Crystal & Space group & Case & Method & Remark & Result \\
\hline
Ir(111)-(2×2) with 0.25 ML of O in fcc sites & - & Ga atom (in C2H5Ga; bonded to C, and to O and 2 Ir of the surface) of reacted GaEt3 (split into C2H5Ga (on Ir and O), C2H5 (on O) and C2H5 (on Ir)), adsorbed at a surface density of 0.98 × 10¹⁴ per cm² & RPBE ΔSCF on r2SCAN+rVV10 geometries & not checked against measurements; other products may be lower & core-level Ga 2p3/2 binding-energy shift (relative to Ga bonded to 3 C in gaseous GaEt3, after adding the adsorbate-free surface's work function) -1.05 eV \\
amorphous InGaZnO4 of low density (5.53 g/cm³) & - & O atom (neighbours Ga at 1.85 Å (which has 4 O), Zn at 2.03 Å (3 O), In at 2.07 Å (5 O); 3.57 Å from the defect) at an O vacancy holding one H (charge +1; as H on metal; the missing O was bonded to 3 In and 1 Zn; nearest metals In at 1.8 Å, In at 2.5 Å, In at 2.8 Å, In at 2.9 Å and Zn at 3.0 Å) & LAK on r2SCAN geometries & such values missed their lab check; a learned potential made the glass & electric quadrupole coupling constant C_Q of the O-17 nucleus 5.25 MHz; ηQ 0.44 \\
MoSi₂ & I4/mmm, no. 139 & antimony dopant on a silicon site & r2SCAN & not checked against measurements & defect formation energy relative to the lowest-energy Sb site at the Mo-rich limit where a native defect becomes spontaneous 0.00 eV; defect formation energy relative to the lowest-energy Sb site at the Si-rich limit where a native defect becomes spontaneous 0.00 eV; ΔEf relative to the most stable Sb site (midpoint chemical potentials) 0.00 eV \\
α-cristobalite SiO₂(101) surface with 4.9 F atoms per nm² & - & recoil ejection of O from the surface, kick 50° from the outward normal at a random open azimuth to the O atom, which has 2 O-Si bonds to the surface and lies 1.42 Å below the highest atom, 1.63 nm² cell at 0 K, one trajectory after a recoil of 14.05 eV & r2SCAN molecular dynamics & - & restoring force on O at 6.75 fs 2.80 eV/Å; restoring force on O at 14.6 fs 4.68 eV/Å; restoring force on O at 27.37 fs 1.67 eV/Å; restoring force on O at 48.18 fs 0.51 eV/Å; restoring force on O at 79.83 fs -0.12 eV/Å; restoring force on O at 109.83 fs -0.15 eV/Å \\
gas-phase dissociation BMe2(CH2tBu) → BMe(CH2tBu) + CH3 & - & - & ωB97M-V//ωB97X-D3(BJ) & not checked against measurements & bond dissociation energy at 0 K 4.38 eV \\
otherwise H-covered 4H-SiC(000-1) with bilayer steps & - & reaction SiHCl(g) → SiHCl* (addition to dangling bonds; one Si atom bonds to the bare site) at a bare Si atom at a step's edge, a neighbouring Si bears H, 2.62 nm² cell & r2SCAN+rVV10 & - & zero-point vibrational energy (ZPVE) correction to the reaction energy of the product relative to the separated reactants 0.08 eV \\
layered hexagonal (held flat) AlN with Gd on 8.33% of the cation sites & - & clamped to the wurtzite phase's (0001) plane at -1% biaxial strain, one quasi-random Al44Gd4N48 cell & r2SCAN & not checked against measurements & a-axis lattice constant 3.141 angstrom; unit-cell dimension along the c axis 4.666 angstrom \\
splitting of an adsorbed O₂ molecule into 2 O adatoms on Ru(101̄5) & - & - & optB88-vdW//rev-vdW-DF2 & the same calculation in rev-vdW-DF2 missed its lab check; it probably has a faster way to split & activation energy from the adsorbed reactant 0.00 eV; ETS − E(gas-phase reactant) -2.86 eV \\
Ga₃Pt₂ & P3̄m1, no. 164 & cell and coordinates from the r²SCAN meta-GGA & HSE06 & - & a-axis ρ₀λ figure of merit in the constant-mean-free-path approximation 13.8 ×10⁻¹⁶ Ω m²; c-axis ρ₀λ figure of merit in the constant-mean-free-path approximation 26.2 ×10⁻¹⁶ Ω m²; ρλ product (constant mean free path, from the direction-averaged conductivity) 16.4 ×10⁻¹⁶ Ω m² \\
Pmmn Cu3Al(100) under a thin melt-quenched TiN layer & - & layer of 43 atoms per nm², mean of 2 samples, 92 Å² surface cell, with the a axis shorter than b & r2SCAN + Boltzmann transport & this method missed its lab check on pure metals; a learned potential made the layer; so thin a layer can crystallize, which makes the result depend on the cell & complement of the specularity parameter, 1 - p (0 for specular scattering) 0.934; direction-averaged (ρ − ρ_bulk)·d per surface of a thick film 15.62 μΩ cm nm; resistivity size-effect coefficient per surface, Δρ × t, thick-film limit, transport along [001] 14.31 μΩ cm nm; resistivity size-effect coefficient per surface, Δρ × t, thick-film limit, transport along [010] 16.93 μΩ cm nm \\
C interstitial at the coincidence-site-lattice interface between B20 CoSi(001) and Ti-terminated TiN(111) & - & 1.15 nm² of interface per solute atom, surface cell ratio 6:15, relative rotation 0°, residual TiN strain 1.5% / -2.4% & RPBE & the same calculation in r2SCAN missed its lab check; an idealized interface, with no sites tried inside the TiN; the interface was relaxed in a higher electronic state; the conductor would break within itself first & Rice-Wang change in work of separation per solute atom, solute on the TiN fracture surface (negative if embrittling) -0.43 eV \\
amorphous Ga-Zn-O with Ga:Zn = 2:1 & - & Zn atom (neighbours O at 1.89, 1.94 and 1.97 Å; H at 1.75 and 1.83 Å; nearest metal Ga at 2.73 Å; 1.75 Å from the defect) at an O vacancy holding two H (charge +1; as two H on metals; the missing O was bonded to 2 Ga and 1 Zn; nearest metals Zn at 1.8 Å, Ga at 1.9 Å, Ga at 2.2 Å, Ga at 3.0 Å and Ga at 3.3 Å) & HSE06 on r2SCAN geometries & a learned potential made the glass; the structure isn't a minimum in HSE06; the isotropic part lacks core polarization; this form is never the stable one in HSE06 & isotropic value of the ⁶⁷Zn hyperfine A tensor -43.2 MHz; ⁶⁷Zn hyperfine coupling Axx (smallest-magnitude principal value) -29.6 MHz; principal ⁶⁷Zn hyperfine coupling constant of intermediate magnitude -46.1 MHz; ⁶⁷Zn hyperfine principal value (largest in magnitude) -53.7 MHz \\
Si–O bond cleavage in SiF₃-OSi(OH)₃ (a cluster model of SiO₂) by HF together with H₃O⁺ in aqueous solution & - & extra explicit H2O: 3, etchant: 1 mol/L, preassociated, mechanism: associative & DLPNO-CCSD(T)/CBS//B3LYP-D4 plus ωB97M-V/SMD solvation & this method missed its lab check; the change with temperature is unreliable & log₁₀(k_TST/s⁻¹) per bond (80 °C, [preassociated etchant] = 1 M) 3.7 \\
polar orthorhombic HfO₂ & Pca2₁, no. 29 & tantalum dopant on a hafnium site, total spin moment of 0 μB in the +1 charge state and 1 μB in the 0 charge state & DD-r2SCAN & - & (0/1+) defect level above the top of the valence band 5.03 eV; (0/1+) defect level below the bottom of the conduction band 1.85 eV \\
In-Ga-Zn oxide (amorphous, 4:1:1 metal atomic ratio) & - & O atom (bonded to 2 In and 1 Zn; 3.87 Å from the defect) at an O vacancy (charge 0; the missing O was bonded to 2 In, 1 Ga and 1 Zn; nearest metals Ga at 1.3 Å, In at 2.0 Å, In at 2.4 Å, Zn at 2.5 Å and In at 3.5 Å) & r2SCAN & such values missed their lab check; a learned potential made the glass; the sign means little, as η is near 1 & electric quadrupole coupling constant C_Q of the O-17 nucleus 4.60 MHz; ηQ 0.97 \\
(111) surface of silicon with one H atop every top-layer Si atom & - & etch step F2(g) → F (on its neighbour Si and a further Si) + F (on the site's own Si), with the surface's Si-Si parted (the first reaction of F2 near the Si-Si back bond of (*Si)3SiH), 1.15 nm² supercell & ωB97M-V//r2SCAN+rVV10 & not checked against measurements & energy of reaction, separated reactants to product -5.27 eV \\
bixbyite In₂O₃ & Ia3̄, no. 206 & titanium dopant on an indium site complexed with the oxygen self-interstitial, charge 0, spin 1/2, on the In site with 6 O at a mean 2.19 Å, about C1 symmetry, nucleus: O with 1 Ti at 2.10 Å, 3 In at 2.12 to 2.23 Å and 1 O at 2.40 Å, 2.4 Å from the atom with the most spin & r2SCAN on HSE06 geometries & this charge is never the stable one; in a test radical the isotropic part was over 25% off the all-electron value & isotropic part of the ¹⁷O hyperfine tensor -12.6 MHz; ¹⁷O axial hyperfine parameter b with A∥ = a + 2b -6.61 MHz \\
amorphous Si3N4 with 4.3 NH2 and 4.3 NH per nm² & - & Mo(CO)6 adsorbed on a full inhibitor layer of CF3COOH (bound by CF3COOH + NH2* → C2O2F3* + NH3; 3.4 per nm²), 1.16 nm² cell & transition-state theory on HSE06-D3(BJ)//r2SCAN+rVV10 & not checked against measurements; one patch of a glass that a learned potential made; the slab has a lower form; with estimated vibrations & Arrhenius desorption activation energy of the intact molecule at 250 °C 0.37 eV; log10 of the molecular desorption rate constant in s⁻¹ at 150 °C 12.0; log10 of the molecular desorption rate constant in s⁻¹ at 250 °C 12.9 \\
amorphous In-Ga-Zn oxide (In:Ga:Zn = 3:1:1) & - & In atom (with a share of the trapped electrons; neighbours O at 2.04, 2.15, 2.19 and 2.53 Å; nearest metal Ga at 2.67 Å; 2.87 Å from the defect) at an O vacancy holding one H (charge -1; as H on metal; the missing O was bonded to 3 In and 1 Ga; nearest metals Ga at 1.7 Å, In at 2.4 Å, In at 2.6 Å, In at 2.9 Å and In at 3.4 Å) & r2SCAN & such values missed their lab check, which had only other elements; a learned potential made the glass; it may ionize in a larger cell; metals trap two of the electrons, and in HSE06 such forms are almost never as stable as charge +1; includes a lasting rearrangement of the glass & QCC C_Q for In-115 263 MHz; ηQ 0.80 \\
BN & F4̄3m, no. 216 & silicon dopant on a nitrogen site, defect charge -1, concentration 1e20 cm⁻³, carrier-phonon scattering not included & r2SCAN + T-matrix and Boltzmann transport & this method missed its lab check on dopants that give free carriers; the defect's scattering is probably a little low & mean inverse phonon lifetime at 3 THz from defect-induced force-constant changes alone 0.040 ns⁻¹; mean inverse phonon lifetime at 4 THz from defect-induced force-constant changes alone 0.13 ns⁻¹; mean inverse phonon lifetime at 6 THz from defect-induced force-constant changes alone 0.74 ns⁻¹; mean inverse phonon lifetime at 8 THz from defect-induced force-constant changes alone 2.7 ns⁻¹; mean inverse phonon lifetime at 12 THz from defect-induced force-constant changes alone 21 ns⁻¹; mean inverse phonon lifetime at 16 THz from defect-induced force-constant changes alone 110 ns⁻¹ \\
zincblende SiGe & - & iridium dopant on a silicon site, atomically ordered alloy, global-minimum geometry for each charge state q & DD-r2SCAN & not checked against measurements & lowest eigenvalue of the elastic dipole tensor in charge state 0 (positive for lattice expansion) -2.9 eV; intermediate principal elastic dipole component, charge 0 (sign convention: positive = expansive) -2.4 eV; highest principal component of the elastic dipole tensor, P_max (charge state 0, positive for expansion of the host) 5.1 eV \\
V_O with 2 added F near the a-Al₂O₃/a-InGaZn₄O₇ interface & - & distance from interface 1 into the amorphous InGaZn₄O₇: 6.4 Å & r2SCAN & one site in one model; not checked against measurements & binding energy of 2 F relative to free atoms (positive = bound), in charge state 0 before and after 9.67 eV; binding energy of 2 F relative to free atoms (positive = bound), with the Fermi level at the conduction band minimum of amorphous InGaZn₄O₇ 9.67 eV \\
HCOOH* → HCOO* + H* on Mo(110) precovered with 6.2 O/nm² & - & supercell area of 1.12 nm² & harmonic transition-state theory on optB88-vdW//rev-vdW-DF2 & the same calculation in rev-vdW-DF2 missed its lab check on clean surfaces' barriers; the layer rearranges into a higher form than its reference, and a lower one may exist; the barrier may be too high, as the path starts above the reactants' lowest state & log₁₀ of the forward rate constant kf (s⁻¹) at 200 °C 10.6; log₁₀ of the forward rate constant kf (s⁻¹) at 300 °C 11.3; log₁₀ of the forward rate constant kf (s⁻¹) at 400 °C 11.8 \\
anatase TiO2 with 7 Sn for Ti in 8 formula units & - & one quasi-random cell, stress-free, space group P-42m, the ideal anatase cell's axes a ≤ b & LDA & the same calculation in r2SCAN+rVV10 missed its lab check & ω_soft (E ∥ a) 246 1/cm; soft-mode frequency ωs in the b direction 246 1/cm; soft-mode frequency along the c axis 440 1/cm; proportion of the ionic dielectric response along a arising from the soft phonon 0.28; soft-mode dielectric strength normalised to the sum over all polar phonons (E ∥ b) 0.28; soft-mode share of the c-axis lattice permittivity 0.90 \\
amorphous In-Ga-Zn oxide (In:Ga:Zn = 3:2:1) & - & H atom (neighbours In at 1.94 Å (which has 5 O), Ga at 2.05 Å (5 O), In at 2.29 Å (5 O); nearest O at 2.59 and 2.61 Å) at an O vacancy holding one H (charge -1; as H on metal; the missing O was bonded to 3 In and 1 Ga; nearest metals Ga at 2.0 Å, In at 2.3 Å, In at 2.3 Å, In at 2.8 Å and Zn at 3.5 Å) & HSE06 on r2SCAN geometries & such values missed their lab check, which had only other elements; a learned potential made the glass; it may ionize in a larger cell; metals trap two of the electrons, and in HSE06 such forms are almost never as stable as charge +1; includes a lasting rearrangement of the glass & ²H quadrupole coupling constant C_Q 0.024 MHz; ηQ 0.56 \\
bilayer HfS₂ stacked AbC AcB with one layer rotated in plane by 180° & - & εxx = εyy = -2%, atomic planes listed from the bottom, A/B/C for anions and a/b/c for cations & rev-vdW-DF2 & not checked against measurements & electrostatic potential of the top vacuum region relative to the bottom one 66.6 mV; interlayer shear phonon frequency with the layers treated as rigid 13.5 1/cm; interlayer breathing frequency ωLB in the rigid-layer model 32.1 1/cm; ⟨φ⟩_top − ⟨φ⟩_bottom (layer averages of the electrostatic potential at the atoms) 55.8 mV \\
H/Ge(001)-(2×1) & - & reaction SiH2Cl2(g) + H* → SiHCl2* + H2(g) (exchange with a surface group; the two bonds swap partners) at a surface Ge atom, 2.56 nm² supercell & RPBE//r2SCAN+rVV10 & not checked against measurements; a lower path may exist & energy barrier measured from the adsorbed state 2.23 eV; ΔE‡ measured from the infinitely separated reactants 2.48 eV; reverse reaction barrier relative to the adsorbed product state 2.31 eV; max(Ej − Ei) over all states i and later states j of the reaction path, including the desorbed state 2.48 eV \\
wurtzite-structure AlN with 25% of its cation sites occupied by Sc & - & (0001) film, +2% epitaxial strain, one Al₃₆Sc₁₂N₄₈ SQS supercell & r2SCAN+rVV10 & not checked against measurements & a-axis lattice constant 3.285 angstrom; unit-cell dimension along the c axis 4.885 angstrom \\
single Mo adatom on Pd(1 ML, pseudomorphic)/Cu(111) & - & - & r2SCAN+rVV10 & this method missed its lab check on metal adatoms; a lower site may have been missed; the adatom is metastable, as it's lower once it enters or rearranges the surface; the adatom is partly embedded, or the surface buckles under it; functionals disagree on its spin; the added element's arrangement is assumed & energy of adsorption from the free atom (negative for stable adsorption) -3.057 eV \\
aqueous oxidation of the Ge-Ge bond of Ge(GeH3)(OH)2-GeH3 (a cluster model of germanium) by peracetic acid with HF & - & nonconcerted oxidation, 3 additional explicit H₂O, 1 M preformed etchant complex & r2SCAN-D4/SMD//B3LYP-D4 & this method missed its lab check; no saddle was found, so a constrained structure stands in for it & Gibbs free energy of the first transition state (Ge-O bond formation) relative to the separated reactants at 25 °C 54.6 kJ/mol \\
Au₂Nb & P6/mmm, no. 191 & - & r2SCAN with spin–orbit coupling + Boltzmann transport & the same calculation in r2SCAN missed its lab check; the phonons aren't converged; the lattice has imaginary phonons at 295 K in one or more functionals & electron-phonon resistivity at 673 K along [100] 65.3 μΩ cm; electrical resistivity due to phonon scattering at 673 K, current along c 35.4 μΩ cm; phonon-limited electrical resistivity at 673 K, averaged over directions 50.9 μΩ cm \\
gas-phase ligand exchange NiCp2 + AlH3 → NiHCp + AlH2Cp & - & - & r2SCAN-D4//ωB97X-D3(BJ) & not checked against measurements & enthalpy of reaction at 298 K 89.6 kJ/mol \\